Q: What does DFT-r2SCAN give for tetragonal Pd-Cu-In compound Pd2CuIn (No. 123)?
A: The length of lattice vector a is 4.059 angstrom and the length of lattice vector c is 3.702 angstrom.

Q: What does DFT-HSE06 give for a (10-10) film of TiCoGe (about 10 Å thick (on the ordered crystal's own axes), with Mo for the outermost Co)?
A: The workfunction is 4.14 eV.

Task: estimate the DFT-r2SCAN result for CdZn5S5Se (R3).
Answer: length of lattice vector a 6.745 angstrom and length of lattice vector c 19.17 angstrom

Q: What does DFT-r2SCAN give for the (11-20) face of hexagonal barium silver gold arsenide Ba2AgAuAs2 (No. 187) (6.8-Å-thick slab)?
A: The ionisation energy is 3.63 eV.

Q: What does DFT-HSE06 give for Au substituting for Cu in CuNb2O6 (P-1) (1 in 4) (remark: not the ground state)?
A: The calculated E_gap (HOMO-LUMO) is 2.001 eV, the net spin magnetisation per cell is 2 Bohr magnetons and the largest atomic spin magnetic moment is 0.774 Bohr magnetons.

Task: estimate the r2SCAN+SOC result for As at the Ge position in hexagonal titanium cobalt germanide Ti2Co3Ge (No. 194) (substituted fraction x = 1/6) (remark: doubtful: it includes the strain energy of another functional's geometry).
Answer: energy of substitution -0.38 eV

Q: What does HSE12s give for the (100) face of tetragonal Cs2MoOCl5 (No. 107) (3.6-Å-thick slab)?
A: The ionisation energy is 6.98 eV.

Task: estimate the HSE12s+SOC result for the (110) surface of TaWGe2Si2 (P4/mmm) (6.9 Å film).
Answer: calculated bandgap 0.00 eV